harmonic transition-state theory on optB88-vdW//rev-vdW-DF2 run on splitting of surface-bound AlH(acac) into AlH and acac adsorbates on the RuAl(110) surface terminated by aluminum and ruthenium, acac: acetylacetonate (remark: the same calculation in rev-vdW-DF2 missed its lab check on barriers; DFT didn't follow the whole path) finished: log10 of the rate constant of the forward reaction in s⁻¹ at 200 °C = -4.6, log10 of the rate constant of the forward reaction in s⁻¹ at 300 °C = -1.8, log10 of the rate constant of the forward reaction in s⁻¹ at 400 °C = 0.2, base-10 logarithm of the per-site reverse rate constant in s⁻¹ at 300 °C and unit coverages = 8.5
harmonic transition-state theory on optB88-vdW//rev-vdW-DF2 run on CH3OH(ads) → CH2OH(ads) + H(ads) on Me-amd-precovered (2.4 nm⁻²) Ru(10-15), 1.69 nm² cell, Me-amd: N,N'-dimethylacetamidinate (remark: the same calculation in rev-vdW-DF2 missed its lab check on clean surfaces' barriers) finished: log10 of the rate constant of the forward reaction in s⁻¹ at 200 °C = 6.0, log10 of the rate constant of the forward reaction in s⁻¹ at 300 °C = 7.1, log10 of the rate constant of the forward reaction in s⁻¹ at 400 °C = 7.9, base-10 logarithm of the per-site reverse rate constant in s⁻¹ at 300 °C and unit coverages = 5.7
harmonic transition-state theory on RPBE//rev-vdW-DF2 run on reaction NH2* → NH* + H* on Ir(111) precovered with 7.8 NH per nm², simulation cell of 1.03 nm² in the surface plane (remark: the layer has a lower arrangement that the search missed; the barrier may be far too high, as the path may not begin at the reactant's lowest pose; the barrier may be too low, as DFT didn't follow the whole path) finished: log10 of the rate constant of the forward reaction in s⁻¹ at 400 °C = 0.0
harmonic transition-state theory on optB88-vdW//rev-vdW-DF2 run on the reaction CH3C(O)2CHC(O)O* → CH3C(O)2CHCO* + O* on Rh(100) (remark: the same calculation in rev-vdW-DF2 missed its lab check on barriers) finished: log10 of the rate constant of the forward reaction in s⁻¹ at 200 °C = 2.9, log10 of the rate constant of the forward reaction in s⁻¹ at 300 °C = 4.7, log10 of the rate constant of the forward reaction in s⁻¹ at 400 °C = 6.1, base-10 logarithm of the per-site reverse rate constant in s⁻¹ at 300 °C and unit coverages = 2.8
harmonic transition-state theory on rev-vdW-DF2 run on Al(CH2CHCH2)I(ads) → AlI(ads) + CH2CHCH2(ads) on NiAl(100) with Al termination (remark: this method missed its lab check on barriers; the saddle has no imaginary mode on a rigid slab; the barrier may be too low, as DFT didn't follow the whole path) finished: log10 of the rate constant of the forward reaction in s⁻¹ at 200 °C = 10.9, log10 of the rate constant of the forward reaction in s⁻¹ at 300 °C = 11.2, log10 of the rate constant of the forward reaction in s⁻¹ at 400 °C = 11.4, base-10 logarithm of the per-site reverse rate constant in s⁻¹ at 300 °C and unit coverages = 5.2